CH3N adsorbed on Si-terminated Mo5Si3(110); rev-vdW-DF2; minimum bond length from adsorbed-species nitrogen to surface silicon: 1.82 Å; minimum bond length from adsorbed-species nitrogen to surface molybdenum: 2.13 Å; intra-adsorbate C–H bond length: 1.10 Å; intra-adsorbate C–N bond length: 1.47 Å
perovskite SrHfO3 supercell of 8 formula units with 1 Hf replaced by Mg and another 2 by Nb, most stable configuration found, cell and ions fully relaxed, P-1 symmetry; r2SCAN+rVV10 (remark: not checked against measurements); avg. bond distance for Hf: 2.072 Å; shortest Hf bond length: 2.046 Å; effective coordination number (ECN) of hafnium: 6; maximum displacement of hafnium atoms from their ideal sites: 0.00 Å; maximum displacement of oxygen atoms from their ideal sites: 0.48 Å
hydrogen-passivated (2×1) reconstruction of the germanium (001) surface, outside the reaction site, reaction H2O(g) → OH* + H* (dissociative adsorption) at the two atoms of one dimer (bare Ge and bare Ge), 2.56 nm² surface cell; r2SCAN+rVV10; ΔE_ZPE of the intrinsic activation barrier (adsorbed state → TS): -0.16 eV; zero-point vibrational contribution to the energy of the activated complex, relative to the separated reactants: -0.07 eV; ZPE contribution to the adsorption energy of the precursor state before reaction: 0.09 eV; ZPE contribution to the overall reaction energy, from the separated reactants to the product: -0.01 eV
amorphous SiO2 with 4.1 OH per nm², etch step (*O)3SiCl + HCl(g) → (*O)2SiCl2 + *OH (HCl breaking the Si-O back bond), at the Si that starts bonded to O at 1.61, O at 1.62, O at 1.64 and Cl at 2.04 Å, whose 1.64 Å bond breaks, 1.45 nm² cell; rev-vdW-DF2//r2SCAN+rVV10 (remark: r2SCAN+rVV10 missed its lab check on barriers; one patch of a glass that a learned potential made; one site of one small amorphous model; the reference surface relaxed to a lower form; the surface is metastable, as it has a lower form); E_a (from the adsorbed state): 1.24 eV; energy of the transition state with respect to the infinitely separated reactants: 0.80 eV; reverse activation energy: 1.42 eV
Ir in Fm-3m, Ir-site Pd at the (111) ISF; PBEsol on r2SCAN geometries (remark: not checked against measurements); segregation energy at the site closest to the fault plane (negative = bound): -0.123 eV
zinc-blende InP in F-43m, interstitial magnesium, 1×10²⁰ cm⁻³ of defects in the +2 charge state, neglecting phonon-carrier scattering; HSE06 (partly with r2SCAN force constants) + T-matrix and Boltzmann transport (remark: the same calculation in r2SCAN missed its lab check on dopants that give free carriers; the defect's scattering is probably a little low); decrease in the lattice contribution to the thermal conductivity at 300 K: 53 %; increase in inverse thermal conductivity at 300 K: 16 m K/kW
clean C54-TiSi2(001) surface, reaction Ru(dmpd)2 → C14H21Ru* + H* (by C-H scission; Ru(dmpd)2 = bis(2,4-dimethylpentadienyl)ruthenium), 1.57 nm² supercell; RPBE//r2SCAN+rVV10 (remark: r2SCAN+rVV10 missed its lab check on barriers; a higher saddle may lie on the way; crowded by its periodic images; includes a rearrangement of the surface; other bonds change too; the adsorbed molecule has a nearly broken bond; the slab has a lower form); activation barrier relative to the adsorbed state: 1.14 eV
ZrBr4 in P2/c; rev-vdW-DF2 (remark: has imaginary modes); ω_max (no LO–TO splitting): 285 cm^-1; ZPE: 0.022 eV atom⁻¹; S_vib at 298 K per mole of formula units: 228.2 J/(mol K)
the gas-phase reaction Mo(PF3)4 → Mo(PF3)3 + PF3; a collision-limit estimate on r2SCAN-D4//PBE0-D3(BJ) (remark: not checked against measurements); upper bound on log10(k∞/s⁻¹) at 200 °C: 2.0; upper bound on log10(k∞/s⁻¹) at 300 °C: 4.9; upper bound on log10(k∞/s⁻¹) at 400 °C: 7.0
O vacancy near the interface between monoclinic HfO2(001) and amorphous SiO2, HfO2 on top, 2.2 Å into the amorphous SiO2 from interface 1, total charge 0, reaction: among the atoms of Si-Si + HF, a step that breaks Hf-F, O-Si, Si-F, Si-O and Si-H and forms Si-H and Si-F; HISS (remark: one path at one site in one model; not checked against measurements); energy of the reaction-path starting point relative to the neutral site and HF at infinite separation: -3.79 eV; formation energy of the final state from the neutral site and gas-phase HF: -1.71 eV
transition state 1 of the Si(OH)3-NH2 + H2F3⁻ reaction in water (Si-N cleavage, silicon nitride cluster model), 3 further explicit waters, etchant at 1 mol/L, associative path; at this point: Si-F forms and H transfer; ωB97M-V/SMD//B3LYP-D4; Wiberg bond index of the Si–N bond to the leaving group: 0.51; IAO net charge q(Si) of the central atom: 1.90 e; partial charge on the leaving nitrogen from intrinsic atomic orbital analysis: -0.78 e; Wiberg bond order of the Si–F bond being formed: 0.14
4H-SiC (P63mc) with Bi on 2.08% of the C sites (1.0×10²¹ cm⁻³), periodic array of neutral dopants, site beside 4 Si (hexagonal), at the undoped r2SCAN lattice, site symmetry 3m, no spin-orbit coupling; TASK on r2SCAN geometries (remark: not checked against measurements); computed undoped band-gap energy E_g0: 2.954 eV
α-GeSe, nickel on the germanium site, chemical potentials referenced to the elemental phases; HSE (remark: a hybrid suits this metal reservoir poorly; not checked against measurements); defect formation energy E^f for a mid-gap Fermi level: -0.13 eV; stable charge state q at midgap E_F: -1 e; defect formation energy at the valence band maximum (q = 0): -0.06 eV; defect formation energy at the valence band maximum (q = -1): 0.55 eV
L12 LuPt3 in Pm-3m, after r2SCAN structural relaxation; r2SCAN + Boltzmann transport with a constant mean free path (remark: this method missed its lab check); 1/(e·abs(mean R_H)) at 295 K: 1.89 ×10²² cm⁻³; Hall mobility at 295 K divided by the mean free path in nm: 3.17 cm2/V·s
polar orthorhombic (Pca2_1) ZrO2, Y on 6.25% of cation sites, Ge on 3.12% of cation sites, compensating O vacancies on 1.56% of O sites, fully relaxed (zero stress), one Zr29Y2GeO63 SQS realization, single ferroelectric domain, Voigt axes 1 ∥ long lattice vector and 3 ∥ P counted from fluorite; r2SCAN+rVV10 (remark: functionals disagree widely); e33^clamped-ion: 0.59 C/m²; ion-relaxation contribution to e33: -1.76 C/m²
HNEt2 adsorbed on hydroxylated α-Al2O3(0001), with 15.3 bridging OH per nm², 0.73 intact molecules per nm²; rev-vdW-DF2//r2SCAN+rVV10 (remark: not checked against measurements); adsorption energy (negative if bound): -0.66 eV